Task: estimate the r2SCAN result for a Zn atom (neighbours O at 1.94, 1.98, 2.01 and 2.10 Å; nearest metal Ga at 2.90 Å; 2.41 Å from the defect) at interstitial H (charge +1; as a hydroxyl; nearest metals Zn at 2.4 Å, In at 2.7 Å, In at 2.8 Å, Zn at 2.9 Å and Ga at 3.2 Å) in amorphous phase of In-Ga-Zn-O with 1:4:1 cation stoichiometry (remark: such values missed their lab check; a learned potential made the glass).
Answer: ⁶⁷Zn NMR quadrupolar coupling parameter C_Q 33.4 MHz and quadrupolar asymmetry 0.13

Q: What does r2SCAN give for a Zn atom (bonded to 4 O; 2.77 Å from the defect) at interstitial H (charge -1; as H on metal; nearest metals Zn at 1.6 Å, Zn at 1.7 Å, Zn at 2.8 Å, Zn at 3.1 Å and Zn at 3.2 Å) in amorphous In-Zn oxide (In:Zn = 1:3) (remark: such values missed their lab check; a learned potential made the glass; usually not the lowest form at this charge; includes a lasting rearrangement of the glass)?
A: The ⁶⁷Zn NMR quadrupolar coupling parameter C_Q is 30.5 MHz and the quadrupolar asymmetry is 0.16.

Q: What does r2SCAN give for a Zn atom (neighbours O at 1.98, 1.99, 2.07 and 2.30 Å; H at 1.65 Å; nearest metal Zn at 2.61 Å; 1.65 Å from the defect) at interstitial H (charge -1; as H on metal; nearest metals Zn at 1.7 Å, Zn at 1.7 Å, Ga at 2.9 Å, Zn at 3.1 Å and Ga at 3.4 Å) in amorphous phase of In-Ga-Zn-O with 1:3:6 cation stoichiometry (remark: such values missed their lab check; a learned potential made the glass; usually not the lowest form at this charge)?
A: The ⁶⁷Zn NMR quadrupolar coupling parameter C_Q is -16.9 MHz and the quadrupolar asymmetry is 0.73.

Q: What does r2SCAN give for a Zn atom (bonded to 4 O; 3.80 Å from the defect) at an O vacancy (charge 0; the missing O was bonded to 2 Ga and 1 Zn; nearest metals Ga at 1.7 Å, Zn at 1.9 Å, Ga at 2.9 Å, Ga at 3.0 Å and Ga at 3.6 Å) in a-Ga-Zn-O (cation ratio Ga:Zn = 1:1) (remark: such values missed their lab check; a learned potential made the glass; includes a lasting rearrangement of the glass)?
A: The ⁶⁷Zn NMR quadrupolar coupling parameter C_Q is 10.9 MHz and the quadrupolar asymmetry is 0.30.

Task: estimate the HSE06 on r²SCAN geometries result for a Zn atom (bonded to 5 O; 2.96 Å from the defect) at interstitial H (charge +1; as a hydroxyl; nearest metals Ga at 2.3 Å, In at 2.5 Å, Ga at 2.8 Å, In at 2.9 Å and Zn at 3.0 Å) in amorphous In-Ga-Zn oxide (In:Ga:Zn = 5:1:3) (remark: such values missed their lab check; a learned potential made the glass; includes a lasting rearrangement of the glass).
Answer: ⁶⁷Zn NMR quadrupolar coupling parameter C_Q -23.6 MHz

Q: What does r2SCAN give for a Zn atom (neighbours O at 1.94, 2.00 and 2.01 Å; H at 1.66 Å; nearest metal Zn at 2.95 Å; 1.66 Å from the defect) at interstitial H (charge -1; as H on metal; nearest metals Zn at 1.7 Å, Zn at 1.8 Å, Zn at 2.9 Å, Zn at 2.9 Å and In at 3.1 Å) in amorphous phase of In-Ga-Zn-O with 5:1:6 cation stoichiometry (remark: such values missed their lab check; a learned potential made the glass; usually not the lowest form at this charge)?
A: The ⁶⁷Zn NMR quadrupolar coupling parameter C_Q is 9.4 MHz and the quadrupolar asymmetry is 0.39.

Q: What does LAK on r²SCAN geometries give for a Zn atom (bonded to 5 O; to 4 O without the defect; 2.36 Å from the defect) at interstitial H (charge +1; as a hydroxyl; nearest metals Zn at 2.4 Å, Ga at 2.4 Å, Ga at 2.5 Å, Zn at 2.6 Å and Ga at 2.7 Å) in a-Ga-Zn-O (cation ratio Ga:Zn = 2:1) (remark: such values missed their lab check; a learned potential made the glass)?
A: The ⁶⁷Zn NMR quadrupolar coupling parameter C_Q is -14.7 MHz.

Q: What does HSE06 on r²SCAN geometries give for a Zn atom (bonded to 4 O; to 5 O without the defect; 3.21 Å from the defect) at interstitial H (charge -1; as H on metal; nearest metals Zn at 1.6 Å, In at 1.9 Å, Zn at 2.1 Å, Zn at 2.6 Å and Zn at 3.2 Å) in amorphous In-Zn oxide (In:Zn = 1:2) (remark: such values missed their lab check; a learned potential made the glass; usually not the lowest form at this charge)?
A: The ⁶⁷Zn NMR quadrupolar coupling parameter C_Q is 29.6 MHz.

Q: What does HSE06 on r²SCAN geometries give for a Zn atom (bonded to 4 O at 1.90 to 1.98 Å) in amorphous phase of In-Ga-Zn-O with 2:1:3 cation stoichiometry (sample 7, generated by quenching, no defect introduced) (remark: such values missed their lab check; a learned potential made the glass)?
A: The ⁶⁷Zn NMR quadrupolar coupling parameter C_Q is 12.0 MHz.

Task: estimate the r2SCAN result for a Zn atom (bonded to 4 O; 3.71 Å from the defect) at an O vacancy holding two H (charge +2; as one H on metal and a hydroxyl; the missing O was bonded to 3 In; nearest metals In at 1.9 Å, In at 2.3 Å, In at 2.7 Å, Zn at 3.3 Å and Zn at 3.4 Å) in a-In-Zn-O (cation ratio In:Zn = 1:1) (remark: such values missed their lab check; a learned potential made the glass; includes a lasting rearrangement of the glass).
Answer: ⁶⁷Zn NMR quadrupolar coupling parameter C_Q 40.1 MHz and quadrupolar asymmetry 0.61

Q: What does r2SCAN give for a Zn atom (bonded to 4 O; 3.05 Å from the defect) at an O vacancy (charge 0; the missing O was bonded to 3 In; nearest metals In at 1.9 Å, In at 2.0 Å, In at 2.5 Å, Zn at 3.0 Å and Zn at 3.1 Å) in a-In-Zn-O (cation ratio In:Zn = 2:1) (remark: such values missed their lab check; a learned potential made the glass)?
A: The ⁶⁷Zn NMR quadrupolar coupling parameter C_Q is -17.7 MHz and the quadrupolar asymmetry is 0.79.

Q: What does LAK on r²SCAN geometries give for a Zn atom (bonded to 4 O; 3.53 Å from the defect) at an O vacancy (charge 0; the missing O was bonded to 1 Ga and 2 Zn; nearest metals Ga at 1.5 Å, Zn at 1.5 Å, Zn at 1.8 Å, Ga at 3.1 Å and Zn at 3.2 Å) in a-Ga-Zn-O (cation ratio Ga:Zn = 1:5) (remark: such values missed their lab check; a learned potential made the glass)?
A: The ⁶⁷Zn NMR quadrupolar coupling parameter C_Q is -16.7 MHz.

Task: estimate the HSE06 on r²SCAN geometries result for a Zn atom (bonded to 4 O; 3.70 Å from the defect) at an O vacancy (charge 0; the missing O was bonded to 2 In, 1 Ga and 1 Zn; nearest metals Ga at 1.6 Å, In at 1.9 Å, Zn at 2.3 Å, In at 2.7 Å and Ga at 3.0 Å) in amorphous phase of In-Ga-Zn-O with 1:1:2 cation stoichiometry (remark: such values missed their lab check; a learned potential made the glass; includes a lasting rearrangement of the glass).
Answer: ⁶⁷Zn NMR quadrupolar coupling parameter C_Q -15.8 MHz

Task: estimate the HSE06 on r²SCAN geometries result for a Zn atom (bonded to 4 O at 1.94 to 2.02 Å) in amorphous phase of In-Ga-Zn-O with 1:1:4 cation stoichiometry (sample 5, generated by quenching, no defect introduced) (remark: such values missed their lab check; a learned potential made the glass).
Answer: ⁶⁷Zn NMR quadrupolar coupling parameter C_Q -10.6 MHz

Task: estimate the LAK on r²SCAN geometries result for a Zn atom (bonded to 4 O; 3.73 Å from the defect) at an O vacancy (charge 0; the missing O was bonded to 1 In and 3 Zn; nearest metals In at 2.1 Å, Zn at 2.2 Å, Zn at 2.5 Å, Zn at 2.7 Å and Zn at 3.1 Å) in a-In-Zn-O (cation ratio In:Zn = 1:5) (remark: such values missed their lab check; a learned potential made the glass; it may ionize in a larger cell).
Answer: ⁶⁷Zn NMR quadrupolar coupling parameter C_Q 27.0 MHz

Task: estimate the r2SCAN result for a Zn atom (bonded to 4 O; 3.89 Å from the defect) at an O vacancy (charge 0; the missing O was bonded to 1 Ga and 2 Zn; nearest metals Zn at 1.6 Å, Zn at 1.6 Å, Ga at 1.6 Å, Zn at 3.3 Å and Zn at 3.4 Å) in amorphous Ga-Zn oxide (Ga:Zn = 1:2) (remark: such values missed their lab check; a learned potential made the glass).
Answer: ⁶⁷Zn NMR quadrupolar coupling parameter C_Q 24.1 MHz and quadrupolar asymmetry 0.21